crystal	case	theory	remark	result
TiCl4 on the (111) face of fluorinated bixbyite In2O3 with 10.1 F/nm²	undissociated, 0.56 molecules/nm²	r2SCAN+rVV10	distant slab atoms move, so it may depend on the cell's size; one of several forms of this termination; at best metastable, as a reacted form is lower in r2SCAN+rVV10; a bond of the surface opens	net charge of the adsorbed species by Bader partitioning 0.09 e; shift in the local vacuum level above the surface upon adsorption -0.17 eV
reaction cyclo[CH(SiCl3)CHCHCHCH]* → cyclo[CH(SiCl2)CHCHCHCH]* + Cl* on Si-terminated TiSi(210) (axes b < c < a)	-	rev-vdW-DF2	this method missed its lab check	ETS − EIS, with the adsorbed reactant as initial state 0.63 eV; transition-state energy relative to the gas-phase reactant -0.39 eV
SiI2CH3* dissociation to CH3* + SiI2* on TaSi2(10-12)-Si	-	RPBE//rev-vdW-DF2	not checked against measurements	energy change of the surface reaction, each species adsorbed on its own 0.19 eV
cleavage of the Si–N bond in the silicon nitride model cluster Si(NH2)2(OH)-NHSiH3 by aqueous HF2⁻ in the presence of NH4⁺	3 more waters included explicitly, 1 mol dm⁻³ etchant with its components already associated, proceeds associatively	ωB97M-V/C-PCM//B3LYP-D4	this method missed its lab check; probably overstates the barrier, as another protonated group would leave first; ωB97M-V's Si-N barriers are far below those from measured etch rates	overall free-energy barrier ΔG‡ (25 °C, largest climb from the reactants or any earlier minimum) 49.4 kJ/mol; log10 of the Eyring rate constant per bond (s⁻¹) at 25 °C and 1 M preassociated etchant 4.1
reaction Ir(EtCp)(cod)(g) + 30 H2O(g) → Ir(s) + 15 CO2(g) + 81/2 H2(g)	cod: 1,5-cyclooctadiene	ωB97M(2) with measured sublimation enthalpies	the same calculation in ωB97M-V missed its lab check	ΔHr at 298 K 13.06 eV
isolated neutral Mo–Ta diatomic system	lowest electronic state found, relative to the separated-atom limit	scalar-relativistic ωB97M-V	not checked against measurements; lacks spin-orbit coupling, which matters here	pair potential V(r) at r = 1.1 Å 125.7 eV; pair potential V(r) at r = 1.2 Å 74.24 eV; pair potential V(r) at r = 1.3 Å 42.72 eV; pair potential V(r) at r = 1.4 Å 23.33 eV; pair potential V(r) at r = 1.5 Å 11.61 eV; pair potential V(r) at r = 1.6 Å 4.822 eV
4-atom tungsten cluster on the (0001) surface of ruthenium	lowest in energy among the flat-lying isomers	r2SCAN+rVV10	-	shortest W-W bond length in the cluster 2.45 angstrom; minimum distance to surface Ru atoms 2.37 angstrom; cluster net charge from Bader analysis 1.32 e; cluster net spin magnetic moment from Hirshfeld analysis 0.0 μB; cluster–support adhesion energy, E_adh (gas-phase cluster fixed in the adsorbed geometry as reference, positive for binding) 17.22 eV
Al(CH3CH(CH2)CH3)F* → AlF* + CH3CH(CH2)CH3* on the Al-terminated RuAl(100) surface	-	optB88-vdW//rev-vdW-DF2	the same calculation in rev-vdW-DF2 missed its lab check	ETS − EIS, with the adsorbed reactant as initial state 0.80 eV
HfO2 (Pca2₁) doped with Ce at 6.25% of the cation sublattice	one Hf30Ce2O64 quasi-random supercell as a single-domain (111) film, equibiaxial strain of -1%, Voigt axes set with 1 on the long axis and 3 on the polarization vector counted from the fluorite structure	GGA-PBEsol	not checked against measurements	piezoelectric stress coefficient e33 -1.51 C m⁻²; piezoelectric stress coefficient e31 -1.29 C m⁻²; piezoelectric stress coefficient e32 -1.40 C m⁻²; piezoelectric stress coefficient e15 -0.13 C m⁻²; piezoelectric stress coefficient e24 0.71 C m⁻²
amorphous indium gallium zinc oxide (In:Ga:Zn = 10:1:1 in atomic ratio) with interstitial oxygen	site where the 0 charge state forms a peroxide anion, each O coordinated to two In, at 2.18 and 2.26 Å for one O and 2.16 and 2.22 Å for the other	DD-PBE0	a learned potential made the glass; not checked against measurements, and a related check on crystals missed; one site in one model	trap depth Ec − Et (-2/0) 0.80 eV; trap level Et − Ev (-2/0) 1.97 eV
indium zinc oxide (amorphous, 1 In per 5 Zn)	Zn atom (bonded to 4 O; 3.91 Å from the defect) at an O vacancy (charge +2; the missing O was bonded to 4 Zn; nearest metals Zn at 2.1 Å, Zn at 2.5 Å, Zn at 2.6 Å, Zn at 2.7 Å and Zn at 3.7 Å)	LAK on r2SCAN geometries	such values missed their lab check; a learned potential made the glass; includes a lasting rearrangement of the glass	⁶⁷Zn quadrupolar coupling constant C_Q -20.3 MHz
wurtzite GaN with Y on 33.3% of the cation sites	(0001) film at +1% biaxial strain, one quasi-random Ga32Y16N48 cell, single domain	DFT-LDA	not checked against measurements	piezoelectric stress coefficient e33 2.17 C m⁻²; piezoelectric stress coefficient e31 -0.67 C m⁻²; piezoelectric stress coefficient e15 -0.31 C m⁻²; e31,eff of a substrate-clamped thin film -1.91 C m⁻²
GeH(GeH3)2-SiH3 + HO2⁻ reaction in aqueous solution (Ge–Si bond oxidation, SiGe cluster model)	stepwise oxidation mechanism, 3 additional explicit waters, etchant concentration 1 mol/L	ωB97M-V/C-PCM//B3LYP-D4	this method missed its lab check	complexation free energy at 25 °C (reactant complex minus separated reactants) 30.5 kJ/mol; Gibbs free energy of the first transition state (Si-O bond formation) relative to the separated reactants at 25 °C 29.9 kJ/mol; IM1 Gibbs energy minus the sum of the isolated reactant Gibbs energies (bond unbroken, T = 25 °C) 16.1 kJ/mol; second-intermediate free energy ΔG measured from the separate reactants at 25 °C (bond ruptured, nothing bound in its place) -5.4 kJ/mol; Gibbs energy of the third transition state relative to the separated reactants (Ge-O forms and O-O breaks, 25 °C) 31.3 kJ/mol; product-complex free energy at 25 °C, referenced to the free reactants -406.1 kJ/mol
gallium zinc oxide (amorphous, 1 Ga per 1 Zn)	Zn atom (bonded to 4 O at 1.88 to 2.07 Å), defect-free, melt-quenched sample 2	r²SCAN	such values missed their lab check; a learned potential made the glass	⁶⁷Zn quadrupolar coupling constant C_Q -22.9 MHz; electric-field-gradient (EFG) asymmetry η 0.31
GaAs:Zn (F-43m, N_Zn = 8.1×10²⁰ cm⁻³, 3.7% of Ga sites)	neutral dopants on a regular lattice, r2SCAN cell of the dopant-free crystal, SOC off	LAK on r2SCAN geometries	not checked against measurements	shift of the valence band maximum on doping, referenced to the host atomic cores 0.103 eV; remaining spectral weight at the top of the valence band 96 %; zinc character of the valence band edge 2.8 %; conduction-band shift ΔEc relative to the undoped crystal, aligned at the host cores 0.057 eV; unfolded weight at the conduction band edge Ec 96 %; Zn share of the CB edge 0.3 %
interstitial C at the (101) twin boundary in MnP-type NiSi	one solute atom per 1.01 nm²	GGA-PBEsol	not checked against measurements	segregation energy for the energetically preferred site, interstitial solute in bulk NiSi as reference (negative = stable segregation) -1.45 eV
reaction C2H4* → 2 CH2* on Si-terminated C54-TiSi2(111)	-	r2SCAN+rVV10//rev-vdW-DF2	the same calculation in rev-vdW-DF2 missed its lab check	ETS − EIS, with the adsorbed reactant as initial state 1.34 eV; transition-state energy relative to the gas-phase reactant 0.35 eV
oxidation of the Si-Si bond in the silicon cluster model Si(SiH3)2(OH)-SiH3 by HOCl in aqueous solution	3 additional explicit water molecules, 1 M etchant, single-step oxidation	PBE0-D3(BJ)/SMD//B3LYP-D4	this method missed its lab check	complexation free energy at 25 °C (reactant complex minus separated reactants) 17.9 kJ/mol; Gibbs energy of the transition state relative to the separated reactants (2 Si-O bonds form, Si-Si breaks, O-Cl breaks and 2 H transfers, 25 °C) 66.7 kJ/mol; product-complex free energy at 25 °C, referenced to the free reactants -418.1 kJ/mol
reaction Rh(acac)(CO)2(g) + 3/2 Al(CH3)3(g) → Rh(s) + 3/2 Al(acac)(CH3)2(g) + 1/8 Hacac(g) + 3/8 CO2(g)	Hacac: acetylacetone (enol), acac: acetylacetonate	RPBE//rev-vdW-DF2	this method missed its lab check, putting depositions too far uphill	reaction energy (electronic) -3.35 eV; ΔG_rxn (200 °C, each gas at 1 bar) -2.43 eV; ΔG_rxn (300 °C, each gas at 1 bar) -2.27 eV; ΔG_rxn (400 °C, each gas at 1 bar) -2.11 eV
indium zinc oxide (amorphous, 1 In per 2 Zn)	O atom (bonded to 2 In and 1 Zn at 2.04 to 2.09 Å), defect-free, melt-quenched sample 1	LAK on r2SCAN geometries	such values missed their lab check; a learned potential made the glass	¹⁷O quadrupolar coupling constant C_Q 4.20 MHz
unmodified TiN (100) surface	ordered monolayer of the carboxylic acid C11H5F17O2 (R-COOH → RCOO* + ½ H2, R = 1H,1H,2H,2H-perfluorodecyl), areal density 3.74 nm⁻², 2-molecule supercell	rev-vdW-DF2	this kind of calculation missed its lab check; such changes were mostly too negative	ΔWF upon coating 2.24 eV
gaseous RuO(dmbd)(CO)2	dmbd: 2,3-dimethylbutadiene	ωB97X-D3(BJ)	-	μ_tot 4.21 D
amorphous indium gallium zinc oxide (In:Ga:Zn = 1:3:6 in atomic ratio) with interstitial chlorine	charge -1, as a chloride ion, with Cl bonded to Zn at 2.41 Å, Zn at 2.41 Å, Zn at 2.48 Å	r²SCAN	a learned potential made the glass	highest harmonic vibrational frequency of the defect atoms (host fixed) 271 1/cm; net Bader charge of that chlorine atom -0.68 e
the reaction MoO2(acac)2* → MoO2(CH3C(O)CC(CH3)O)(acac)* + H* on Mo(110) precovered with 9.1 H per nm²	1.75 nm² cell, acac: acetylacetonate	harmonic transition-state theory on r2SCAN+rVV10//rev-vdW-DF2	the same calculation in rev-vdW-DF2 missed its lab check on clean surfaces' barriers; may be too fast, as any rise to the separated fragments isn't counted	log10 of the rate constant of the forward reaction in s⁻¹ at 200 °C 8.3; log10 of the rate constant of the forward reaction in s⁻¹ at 300 °C 9.1; log10 of the rate constant of the forward reaction in s⁻¹ at 400 °C 9.7; common logarithm of the reaction probability per surface collision from the gas phase at 300 °C, layer blocking not included 0.0